Task: estimate the DD-r2SCANH with spin-orbit coupling result for lanthanum copper oxyselenide (P4/nmm, tetragonal).
Answer: excess of the least direct gap over the band gap by DD-r2SCANH 0.00 eV

Q: What does DFT (PBEsol) give for LaGa2 (P6/mmm)?
A: The magnetic moment is 0.00 μB per atom.

Task: estimate the DFT (r2SCAN) result for Sr2AgO3 (Immm, orthorhombic).
Answer: magnetic moment 0.00 μB per atom

Task: estimate the hybrid DFT (HSE06) result for BiMoO4 (P-1, triclinic).
Answer: theoretical band gap 2.28 eV

Task: estimate the vdW-DF-cx result for LiTl3O2 (C2/m, monoclinic).
Answer: theoretical band gap 0.76 eV

Q: What does hybrid DFT (HSE06) give for silver ditungstate (P-1, triclinic)?
A: The formation energy is -1.59 eV per atom.

Task: estimate the DFT (r2SCAN) result for LuCoB4 (Pbam, orthorhombic).
Answer: magnetic moment 0.00 μB per atom

Q: What does revTPSS give for YAl (Cmcm, orthorhombic)?
A: The volume is 24.3 Å³ per atom.

Task: estimate the DFT (r2SCAN) result for ordered Ga0.75Al0.25P (I-42m, tetragonal).
Answer: density 3.68 g/cm³, energy above competing phases 3 meV/atom and cohesive energy 3.79 eV/atom

Task: estimate the DFT (r2SCAN) result for the (130) surface of Zr3AlO (Cmcm).
Answer: adsorption energy of H by r2SCAN -1.38 eV

Q: What does DFT (r2SCAN) give for ScFe6Sn6 (P6/mmm, hexagonal)?
A: The largest atomic moment is 2.70 μB, the magnetisation is 0.00 T, the size of the spin polarisation at Fermi level is 0.00 % and the lead of parallel spins over the best other order is -11 meV per magnetic atom.

Task: estimate the DFT (r2SCAN) result for Li2FeGaO4 (Pc, monoclinic).
Answer: formation energy -2.06 eV per atom

Q: What does DFT (r2SCAN) give for Ga3SiCN3 (Pmn2_1, orthorhombic) (remark: no self-trapped carrier was found)?
A: The hole self-trapping energy is 0.00 eV.

Task: estimate the r2SCAN+rVV10 result for PtIn6Ge2O9 (Fm-3m, cubic).
Answer: bulk modulus 145 GPa

Q: What does DFT (r2SCAN) give for RbBaMn4As4 (P4/mmm, tetragonal)?
A: The volume is 24.1 Å³ per atom.

Q: What does RPBE give for the (110) surface of Cr (Im-3m) (slab: large)?
A: The adsorption energy of H by RPBE is -0.74 eV, the adsorption energy of CH3 by RPBE is 0.10 eV and the adsorption energy of H less that of CH3 by RPBE is -0.84 eV.